Calculated properties

## hydroxylated m-HfO2(-111) with terminal and bridging OH coverages of 2.3 and 2.3 nm⁻², surface O atom (bonded to 3 Hf, and to Si of the adsorbate; 1.0 Å below the adsorbate-free surface's top heavy atom) beside intact adsorbed Si(nPr)(OMe)3, adsorbed at a surface density of 0.76 × 10¹⁴ per cm²
PBEsol ΔSCF on r²SCAN+rVV10 geometries results
remark: its lab check passed, but had no case like this
BE(O 1s) relative to E_vac of the surface prior to adsorption (single-line experimental calibration): 536.04 eV
O 1s binding energy shift relative to the substrate peak: 0.69 eV

## ZnO (bulk) (P63mc), etch reaction ZnO(s) + 2 CH3SH(g) → Zn(SCH3)2(g) + H2O(g)
r²SCAN+rVV10 results
overall reaction energy, normalized per atom removed: 1.04 eV

## 2H-AlN, interstitial Cr diffusion, path: the lowest for long-range travel within one plane, charge 0
r2SCAN meta-GGA results
remark: a change of spin could lower the barrier; the supercell may bias an open shell's anisotropy; not checked against measurements
lowest principal value of the elastic dipole difference, saddle point minus orientation-averaged ground state (positive = expansive): 2.5 eV
middle eigenvalue of ΔP = P_saddle − ⟨P_ground state⟩, with ⟨ ⟩ the average over orientations (positive for lattice expansion): 6.2 eV
max. principal value of the migration dipole tensor, transition state minus orientational average of the ground state (> 0 for expansion): 25.6 eV

## Al3Y intermetallic (P63/mmc, No. 194), 0.2 at.% Y-rich
PBEsol + transition-state theory with r²SCAN vibrations results
remark: the same calculation in r2SCAN missed its lab check on diffusion in compounds; a lower path may exist
Ea of the formula-unit net-transport diffusivity (not tracer) at 300 °C, ⊥ c: 2.82 eV
log10 D of whole formula units (D in cm²/s, net transport, not tracer) at 100 °C, perpendicular to the c axis: -39.3
log10 D of whole formula units (D in cm²/s, net transport, not tracer) at 300 °C, perpendicular to the c axis: -26.0
log10 D of whole formula units (D in cm²/s, net transport, not tracer) at 400 °C, perpendicular to the c axis: -22.3

## gas-phase reaction Ti(CH3CH(CH3)O)4 → Ti(CH3CH(CH2)O)(CH3CH(CH3)O)2 + CH3CH(CH3)OH
rev-vdW-DF2//PBE0-D3(BJ) results
remark: the same calculation in ωB97M-V missed its lab check on main-group barriers; the saddle lies below the separated products
enthalpy barrier at 298 K for one step: 183.5 kJ/mol

## OH adsorbed on Rh(111) already carrying 7.0 Cl adatoms per square nanometre, in-plane cell area 1.01 nm²
RPBE//rev-vdW-DF2 results
remark: the same calculation in rev-vdW-DF2 missed its lab check on clean surfaces
formation energy with H2O(g) and H2(g) as reference states: 1.13 eV
adsorption energy penalty vs. the clean surface (positive = weaker binding): 0.60 eV

## O_i defect in amorphous In-Ga-Zn oxide, cation ratio In:Ga:Zn = 1:1:4, at a site where it rests at charge 0 as a peroxide ion, with O bonded to Zn at 2.02 Å, Zn at 2.06 Å, In at 2.62 Å, and O bonded to Zn at 2.03 Å, Zn at 2.05 Å, Zn at 2.10 Å
HISS results
remark: a learned potential made the glass; not checked against measurements, and a related check on crystals missed; one site in one model
transition level (0/2−) below Ec: 1.02 eV
transition level (0/2−) above Ev: 2.26 eV

## tetragonal PbTiO3, P_Pb
HSE06 hybrid DFT results
remark: a further charge may be stable; this method missed its lab check
max. stable charge state q: 3 e
lowest charge state that is stable: 0.00 e

## single Ca adatom on substrate-free graphene with a Stone-Wales defect
r²SCAN+rVV10 results
remark: this method missed its lab check
maximum binding energy over all sites, relative to the free atom (positive = bound): 2.33 eV
energy of the transition state for crossing the sheet, with the free atom as zero: 5.74 eV
ΔE at the most stable site vs. bulk Ca: -0.10 eV
E_f of the penetration transition state (μ_Ca = bulk Ca): 7.98 eV
energy at the most stable site relative to an adatom on the pristine sheet: -1.14 eV
energy of the penetration transition state referenced to the adatom on the pristine sheet: 6.93 eV

## amorphous phase of In-Ga-Zn-O with 1:3:2 cation stoichiometry, Ga atom (bonded to 4 O; 2.91 Å from the defect) at interstitial H (charge +1; as a hydroxyl; nearest metals Ga at 2.5 Å, In at 2.6 Å, Zn at 2.7 Å, Ga at 2.9 Å and Ga at 3.3 Å)
r2SCAN meta-GGA results
remark: not checked against measurements; a learned potential made the glass; without the cell's charged background, about 0.2 eV higher per unit of positive charge; with the core hole its sign may differ
initial-state contribution to the Ga 1s binding energy shift from the average over Ga atoms in the defect-free film: -0.18 eV
Ga 1s binding energy shift in the initial-state approximation, relative to the same atom without the defect: 0.12 eV

## scandium-doped wurtzite AlN (27.1% of cation sites), ε = -1% (biaxial), (0001) film, Al35Sc13N48 SQS supercell, collective wurtzite-to-wurtzite inversion via the layered-hexagonal geometry
r2SCAN meta-GGA results
spontaneous polarisation along c, taken as half the switched charge: 122.3 μC cm⁻²

## amorphous SiO2 with 4.1 OH per nm², C atom (in a molecule with no bond to the surface; bonded to 3 H and S) of intact adsorbed MeSO3H, coverage 0.69 per nm²
r²SCAN ΔSCF on r²SCAN+rVV10 geometries results
remark: not checked against measurements; one small patch, and a learned potential made the glass; the surface is metastable, as it has a lower form
C 1s core-level shift relative to C bonded to 3 H and S in gas-phase MeSO3H: -1.22 eV
initial-state part of the C 1s shift (relative to C bonded to 3 H and S in gaseous MeSO3H): -0.16 eV
final-state (screening) part of the C 1s shift (relative to C bonded to 3 H and S in gaseous MeSO3H): -1.06 eV

## non-crystalline Si4O5N2, one Ne atom, at the bottleneck of one simulation cell, within a ring of 6 Si, 3 N and 3 O, centered 2.05 Å from the nearest atom of the unperturbed glass, shortest contact Ne···O 2.38 Å
r²SCAN on r²SCAN+rVV10 geometries results
remark: not checked against measurements; a learned potential made the glass; the top is approximate, as no saddle converged
activation energy for permeation, from the gas phase to the top of the easiest path through the glass: 0.61 eV
diffusion barrier (highest point on the lowest-barrier path through the glass, relative to the lowest-energy site): 0.68 eV

## gaseous SnMe3, name: trimethyltin
ωB97X-D3(BJ) results
q_Hirshfeld(Sn): 0.37 e
Hirshfeld partial charge on each Me ligand: -0.12 e
net Hirshfeld spin population at the Sn site: 0.73
unpaired spin population on each methyl ligand from Hirshfeld analysis: 0.09

## Rh_4 on TiN(111) whose next N layer is fully replaced by O, before reaction with the surface
RPBE results
remark: the same calculation in r2SCAN+rVV10 missed its lab check; rests on an intact structure that is metastable against reacting with the surface; its magnetic state differs between methods; an idealized termination
energy of the heaped or upright form less the flat-lying form: -0.68 eV

## (Be, Sn)-codoped w-AlN with Be on 16.7% and Sn on 16.7% of cation sites, 0 GPa, Al32Be8Sn8N48 quasirandom supercell, single configuration
DFT (PBEsol) results
remark: the same calculation in HSE06 missed its lab check
calculated band gap (counting any defect levels): 1.87 eV

## Ni(cyclo[CCHCHCHCH])(NO) adsorbed on Ni/Si-terminated NiSi(111)
optB88-vdW//rev-vdW-DF2 results
remark: the same calculation in rev-vdW-DF2 missed its lab check; some starts fell apart, so it may be short-lived
formation energy E_f with respect to solid nickel and gaseous CH4, NH3, H2O and H2: 6.80 eV

## amorphous InGaZnO4 (a-InGaZnO4), O atom (bonded to 1 In, 1 Ga and 1 Zn; 3.99 Å from the defect) at interstitial H (charge +1; as a hydroxyl; nearest metals In at 2.6 Å, Ga at 2.7 Å, Zn at 2.7 Å, Zn at 2.8 Å and Ga at 3.0 Å)
HSE06 on r²SCAN geometries results
remark: such values missed their lab check; a learned potential made the glass
¹⁷O QCC (C_Q): 2.43 MHz

## Mg2Ir5GeB2 (P4/mbm, No. 127), r2SCAN-relaxed structure
r²SCAN + SOC results
areal ballistic conductance for transport normal to the (001) plane: 0.357 ×10¹⁵ S/m²
areal ballistic conductance for transport normal to the (100) plane: 0.188 ×10¹⁵ S/m²
areal ballistic conductance for transport normal to the (110) plane: 0.186 ×10¹⁵ S/m²
areal ballistic conductance for transport normal to the (101) plane: 0.343 ×10¹⁵ S/m²
areal ballistic conductance for transport normal to the (111) plane: 0.333 ×10¹⁵ S/m²

## the reaction Ir(CH2CHCHCH2)* + O* → Ir* + CH2CHCH(CH2)O* on Ir(111)
optB88-vdW//rev-vdW-DF2 results
remark: the same calculation in rev-vdW-DF2 missed its lab check; the saddle is only one stage's, and another may be higher; a much lower path may exist; DFT didn't follow the whole path
activation barrier with respect to the separately adsorbed reactants: 1.86 eV

## BN (F-43m), interstitial B, charge +2, spin 1/2, about C3v symmetry, nucleus: N with 4 B at 1.54 to 1.58 Å, 3.54 Å from the atom with the most spin, mean of 3 alike
r²SCAN on HSE06 geometries results
remark: this charge is never the stable one
CQ(¹⁴N): 0.20 MHz
N↑ − N↓ in the atom's Voronoi cell: 0.004 electrons

## amorphous In-Ga oxide (In:Ga = 3:1), O atom (bonded to 2 In and 1 Ga; to 3 In and 1 Ga without the defect; 2.85 Å from the defect) at an O vacancy (charge 0; the missing O was bonded to 2 In and 1 Ga; nearest metals Ga at 1.6 Å, In at 2.0 Å, In at 2.2 Å, Ga at 3.0 Å and In at 3.5 Å)
LAK on r²SCAN geometries results
remark: such values missed their lab check; a learned potential made the glass
¹⁷O QCC (C_Q): 3.22 MHz

## gas-phase dissociation Ga(vinyl)⁺ → Ga⁺ + C2H3
ωB97M-V//ωB97X-D3(BJ) results
remark: not checked against measurements
fragmentation energy at 0 K: 1.06 eV

## the gas-phase reaction MoH2Cp2 + B(OH)(OSiH3)2 → MoH(OB(OSiH3)2)Cp2 + H2, second reactant: a molecular model of boron's hydroxyl; surface modeled: silica
ωB97X-D3(BJ) results
new Mo–O bond length in the first product: 2.08 Å
Mayer bond order between the newly bonded Mo and O atoms in the first product: 0.52
q_Mo (Hirshfeld, product 1): 0.51 e
interatomic distance for the second product's new H-H bond: 0.76 Å
Mayer bond order of the newly formed hydrogen–hydrogen bond in the second product: 1.00